Simulation summary

Ge5Te6Cl8 (P-3); r2SCAN+rVV10, from the optical spectrum; intraband plasma frequency 2.73 eV
SeO2 (P212121), (210)-oriented surface; r2SCAN+rVV10; γ_surf 0.3 J/m^2
Ba(N3)F (P4/nmm); hybrid DFT (HSE06); computed minimum direct energy gap 5.85 eV; density ρ 3.90 g/cm3
rubidium silver oxide (Rb4Ag3O2) (P321), wavelength: 633, thickness: 10; r2SCAN+rVV10; a* (CIE 1976 L*a*b*) -9; b* component in CIE L*a*b* color space 55; C*ab 56; planar-surface αs 46 %; visible light transmittance of a film 10 nm thick 91 %; hyperbolic bandwidth 1.02 eV
copper zinc selenide (CuZnSe2) (I-42d); r2SCAN, for the best-conducting or the mean polarisation; lowest plasmon energy for the most conductive or the average polarisation 1.94 eV
barium calcium phosphide (Ba5CaP3) (P31m); DFT (r2SCAN); density ρ 3.11 g/cm3; decomposition energy ΔEd (compound minus competing phases) 44 meV/atom; cohesive energy per atom 3.52 eV per atom; electronic density of states at the Fermi level N(EF) 0.45 per eV per atom
C4H4BBr (P21212); r2SCAN+D4; density ρ 1.70 g/cm3; decomposition energy ΔEd (compound minus competing phases) 311 meV/atom
NiGeO3 (R-3), temperature: 300; r2SCAN+U; relative weight of four-phonon processes in the scattering of heat-conducting phonons at 300 K (r2SCAN+U Boltzmann transport) 2.8 %; mean free path at which the normalized cumulative κph reaches 0.5 at 300 K in r²SCAN+U BTE calculations 74.2 nm
BeSiB2O6 (Fdd2), (102)-oriented surface; DFT (r2SCAN); γ_surf 1.1 J/m^2
cesium tantalum oxide (Cs3TaO4) (P63mc); PBE0; computed band gap 5.0 eV
GeSe (Cmc21), (100)-oriented surface; r2SCAN+rVV10; γ_surf 0.2 J/m^2
nickel zinc aluminum germanide (Ni3ZnAlGe5) (Immm); DFT (r2SCAN); G 49 GPa; E 129 GPa
silver cadmium gallium telluride (AgCdGa6Te10) (C2); r2SCAN+rVV10; magnetization M 0.0 μ_B/atom
NaB7PO2N7F2 (P-1); hybrid DFT (HSE06); computed minimum direct energy gap 5.91 eV
brannerite-type MgV2O6; DD-r2SCANH; computed band gap 4.8 eV
Tl5SrTiVS8 (P21), (101)-oriented surface, different surface termination; r2SCAN+rVV10 (remark: perhaps lowered by a distortion); γ_surf 0.3 J/m^2